Calculated properties

amorphous HfO2 with 6.7 OH per nm², reaction O-H* + HfCl4 → O-HfCl3* + HCl at a full inhibitor layer of isopropanol (bound by iPrOH + OH* → C3H7O* + H2O; 5.0 per nm²), 1.19 nm² cell by HSE06-D3(BJ)//r²SCAN+rVV10 (remark: not checked against measurements; from a constrained structure, not a true saddle; one patch of a glass that a learned potential made) -> ETS relative to the separated reactants 1.81 eV, Ea from the adsorbed state 2.39 eV, TS energy on the inhibited surface relative to that on the uninhibited surface, each at its best site 3.57 eV